Calculated properties

Calculations on GaNbO4 (space group C2/m) with vdW-DF-cx (remark: doubtful: it includes the strain energy of another functional's geometry) yield an enthalpy of formation of -2.47 eV per atom.
Calculations on RbZnP (space group P6<sub>3</sub>/mmc) with LDA (remark: doubtful: it includes the strain energy of another functional's geometry) yield an enthalpy of formation of -0.44 eV per atom.
Calculations on AuInSn (space group Pmn2<sub>1</sub>) with HSE06 yield an atomic volume of 24.4 Å³/atom.
With r2SCAN, we obtain for platinum monoboride (PtB) (space group I4/mmm) a DOS within ~0.4 eV of E<sub>F</sub> of 0.107 states/eV per atom.
With HSE06, we obtain for YTeF (space group P6<sub>3</sub>mc) (same cell size and shape as YSeF) a computed VBM–CBM gap of 2.34 eV.
Calculations on TaNi2B4 (space group Immm) with SCAN+rVV10 yield a DOS within ~0.2 eV of E<sub>F</sub> of 0.365 states/eV per atom.
With evGW@r2SCAN, we obtain for K<sub>2</sub>TlPO<sub>4</sub> (space group Imm2) a computed VBM–CBM gap of 6.49 eV.
With r2SCAN+D4, we obtain for K<sub>4</sub>InI<sub>3</sub>Br<sub>2</sub> (space group C2/m) (remark: without LO-TO splitting) a highest phonon wavenumber at q = 0 (without LO–TO splitting) of 129 cm^-1.
With PET-OMat-S (machine-learned potential), we obtain for CsNaOsO<sub>4</sub> (space group I-4) ((100)-plane biaxial strain: -1.5%) an atomic volume of 24.1 Å³/atom.
With r2SCAN, we obtain for Ta<sub>2</sub>MoAu (space group Fm-3m) an atomic volume of 17.2 Å³/atom.
Calculations on ordered Si<sub>0.5</sub>Ge<sub>0.5</sub> (space group P-4m2) with PBEsol on HSE06 bands + SOC (remark: doubtful) yield an electron mobility averaged over all directions at 300 K of 1028 cm² V⁻¹ s⁻¹, a mobility of electrons within the basal plane at T = 300 K of 1355 cm² V⁻¹ s⁻¹, an electron mobility μ<sub>e</sub> in the c direction at 300 K of 373.0 cm² V⁻¹ s⁻¹, a longitudinal electron mobility (parallel to stress, 300 K) of 1355 cm² V⁻¹ s⁻¹, a mean electron mobility transverse to the applied stress at 300 K of 864.0 cm² V⁻¹ s⁻¹ and a directionally averaged hole mobility at 300 K of 1406 cm² V⁻¹ s⁻¹.
With rev-vdW-DF2, we obtain for Te2Se (space group R3m) (remark: without LO-TO splitting) a highest phonon wavenumber at q = 0 (without LO–TO splitting) of 194 cm^-1.